Simulation summary

crystal, space group, functional, result, expt.
Heusler MnCo₂Si, Fm3̄m, "r2SCAN+DMFT at 600 K with a fixed double counting, paramagnetic", paramagnet's gap by DMFT 0.0 eV; largest instantaneous local moment along one axis by DMFT 3.45 μB; lasting local moment by DMFT 3.23 μB, "band gap 0 eV (full-Heusler, metallic, no gap)"
tetragonal ordered Hf₀.₅Ti₁.₅As, I4mm, r2SCAN meta-GGA, volume 17 Å³ per atom, -